{"compound": "ScGaAl", "space_group": "No. 187", "method": "DFT-PBEsol", "electronic DOS in a window of about ±0.4 eV centered on the Fermi energy [states/eV per atom]": 0.367}
{"compound": "MgCd3STe3", "space_group": "P3m1", "system": "(11-20) surface, 8.9 Å film", "method": "DFT-PBEsol", "surface energy σ [J/m²]": 0.22}
{"compound": "WMo₂S₃Te₃", "space_group": "No. 8", "method": "PET-OMat-S+D3(BJ) (machine-learned potential)", "Hill-averaged shear modulus GH [GPa]": 44.52, "Young's modulus (Voigt–Reuss–Hill average) [GPa]": 110.3, "Poisson's ratio νH in the Hill approximation": 0.239}
{"compound": "Rh₂PtIn", "space_group": "No. 123", "system": "neutral Rh-on-In antisite defect, 32-atom simulation cell, with respect to the elemental phases", "method": "DFT-PBEsol", "formation enthalpy [eV]": 0.82}
{"compound": "MoPtNi2", "space_group": "I4/mmm", "system": "neutral Mo vacancy, 32-atom cell", "method": "vdW-DF-cx", "electronic DOS in a window of about ±0.4 eV centered on the Fermi energy [states/eV per atom]": 0.891}
{"compound": "Ca3ZnMnO6", "space_group": "R-3c", "system": "In substituting for Zn, 1 in 4", "method": "TASK", "remark": "not the ground state", "M_tot per cell [μ_B]": 13, "maximum site-projected spin moment [μ_B]": 3.285}
{"compound": "Hf₂TiCrN₄ (100) surface", "space_group": "No. 119", "system": "film thickness 6.6 Å", "method": "r²SCAN+rVV10", "remark": "doubtful", "spin polarization near EF [%]": -20.83}
{"compound": "kyanite (Al₂SiO₅)", "system": "substitutional Mo impurity at the Si site (site 2 of 2), 1 in every 4 substituted", "method": "DFT-HSE06", "unit-cell edge length a [Å]": 5.599, "unit-cell parameter b [Å]": 7.248, "unit-cell parameter c [Å]": 7.975, "mean distance between the dopant and its 4 nearest neighbours [Å]": 1.879, "relative variation of the volume per atom [%]": 3.796}